Calculated properties

Calculations on the (103) surface of Th2MoTc2CoSi4 [Ibam] with DFT (r2SCAN) yield a work function of 4.04 eV.
Calculations on the (013) surface of YPd4Cu6Au2 [Immm, No. 71] with DFT (r2SCAN) yield a work function of 4.59 eV.
With DFT (r2SCAN), we obtain for the (30-31) surface of ThTc3B2 [P6/mmm, No. 191] a work function of 3.91 eV.
Calculations on the (110) surface of CeIr2 [Fd-3m] with DFT (r2SCAN) yield a work function of 3.99 eV.